Crystal; Space group; Method; Result
Cs3Au2F; #63; r2SCAN; "dNN(Cs–F) 2.79 Å; dNN(Cs–Au) 3.70 Å"
C16H12Cl4CuN2O5; #2; r2SCAN+rVV10; "dNN(H–O) 0.99 Å; dNN(H–C) 1.08 Å; dNN(C–O) 1.23 Å; dNN(N–C) 1.33 Å; shortest C–C bond length 1.36 Å; dNN(C–Cl) 1.77 Å"
C6H2ClN3O6; #14; r2SCAN+rVV10; "dNN(C–H) 1.08 Å; dNN(O–N) 1.22 Å; shortest C–C bond length 1.37 Å; dNN(C–Cl) 1.70 Å"
SrRu2Zn2B; P4/mmm; r2SCAN; "dNN(Ru–B) 2.10 Å; dNN(Ru–Zn) 2.56 Å; dNN(Sr–B) 2.83 Å"
RbCuAsCl6; #5; r2SCAN+U+rVV10; "dNN(Cu–Cl) 2.24 Å; dNN(As–Cl) 2.32 Å; dNN(Rb–Cl) 3.21 Å"
PbCd3Cl8; #166; r2SCAN+rVV10; "dNN(Cd–Cl) 2.64 Å; dNN(Pb–Cl) 2.86 Å"
RbYMgTe3; Cmcm; r2SCAN+rVV10; "dNN(Mg–Te) 2.75 Å; dNN(Y–Te) 3.11 Å; dNN(Rb–Te) 3.65 Å"
Fe5Si; Cmmm; r2SCAN; "shortest Fe–Fe bond length 2.44 Å; dNN(Fe–Si) 2.46 Å"
CuAl5; #123; r2SCAN; "dNN(Cu–Al) 2.59 Å; shortest Al–Al bond length 2.81 Å"
Ca2BiAt; #166; r2SCAN+rVV10; "dNN(Ca–Bi) 3.13 Å; dNN(Ca–At) 3.52 Å"
D-type Er2Si2O7; -; r2SCAN; "dNN(Si–O) 1.62 Å; dNN(Er–O) 2.22 Å"
CsRu(SO4)2; #148; r2SCAN; "dNN(S–O) 1.45 Å; dNN(Ru–O) 2.05 Å; dNN(Cs–O) 3.08 Å"
Y7Mg2Co2; Imm2; r2SCAN; "dNN(Y–Co) 2.70 Å; dNN(Y–Mg) 3.23 Å"
Pd3Pt3Au2; #12; r2SCAN; "shortest Pt–Pt bond length 2.67 Å; dNN(Pd–Pt) 2.78 Å; dNN(Pd–Au) 2.80 Å; shortest Pd–Pd bond length 2.80 Å"
Ba3CuRu2O9; C2/m; r2SCAN; "dNN(Ru–O) 1.88 Å; dNN(Cu–O) 1.99 Å; dNN(Ba–O) 2.75 Å"
La3RhPt2Sn3; P-62m; r2SCAN; "dNN(Rh–Sn) 2.80 Å; dNN(Pt–Sn) 2.96 Å; dNN(La–Pt) 3.11 Å"
C14H11NO2; #2; r2SCAN+rVV10; "dNN(C–H) 1.08 Å; dNN(C–O) 1.22 Å; dNN(C–N) 1.33 Å; shortest C–C bond length 1.38 Å"
VZn13; #12; r2SCAN; "shortest Zn–Zn bond length 2.54 Å; dNN(V–Zn) 2.60 Å"
KTl2CaCl5; #36; r2SCAN+rVV10; "dNN(Ca–Cl) 2.71 Å; dNN(K–Cl) 2.93 Å; dNN(Tl–Cl) 3.08 Å"
Ti2Nb2Ir; #139; r2SCAN; "dNN(Ti–Ir) 2.72 Å; shortest Nb–Nb bond length 2.78 Å"
Ba4Sr3Mg; #123; r2SCAN; "dNN(Ba–Mg) 3.75 Å; shortest Ba–Ba bond length 4.30 Å; shortest Sr–Sr bond length 4.30 Å"
BaPdGe3; #107; r2SCAN; "dNN(Pd–Ge) 2.54 Å; dNN(Ba–Ge) 3.41 Å"
MoO2(TeO3); Cc; r2SCAN; "dNN(Mo–O) 1.72 Å; dNN(Te–O) 1.86 Å"
NiB; I41/amd; r2SCAN; "shortest B–B bond length 1.78 Å; dNN(Ni–B) 2.08 Å"
CrMnGaC; P-6m2; r2SCAN; "dNN(Cr–C) 1.99 Å; dNN(Mn–C) 2.02 Å; dNN(Mn–Ga) 2.65 Å; dNN(Cr–Ga) 2.69 Å"
Pd9InBi2; #123; r2SCAN; "dNN(Pd–In) 2.82 Å; shortest Pd–Pd bond length 2.82 Å; dNN(Pd–Bi) 2.86 Å"
Mn3NpO6F2; #12; r2SCAN+U; "dNN(Mn–O) 1.93 Å; dNN(Np–O) 2.05 Å; dNN(Mn–F) 2.14 Å"
C7H8Cl3N; #14; r2SCAN+rVV10; "dNN(H–N) 1.06 Å; dNN(C–H) 1.08 Å; dNN(C–N) 1.35 Å; dNN(C–Cl) 1.81 Å; dNN(H–Cl) 2.00 Å"
C15H13Cl2N3O5; #9; r2SCAN+rVV10; "dNN(C–H) 1.08 Å; dNN(C–O) 1.22 Å; dNN(O–N) 1.22 Å; shortest C–C bond length 1.36 Å; dNN(C–N) 1.36 Å; dNN(C–Cl) 1.73 Å"
Na2Mo4O13; #2; r2SCAN; "dNN(Mo–O) 1.72 Å; dNN(Na–O) 2.33 Å"
Ba2Nb3WO12; R-3m; r2SCAN+U; "dNN(W–O) 1.96 Å; dNN(Nb–O) 1.98 Å; dNN(Ba–O) 2.78 Å"
ScPdPtIn; F-43m; r2SCAN; "dNN(Pd–In) 2.83 Å; dNN(Sc–Pd) 2.83 Å; dNN(Sc–Pt) 2.83 Å"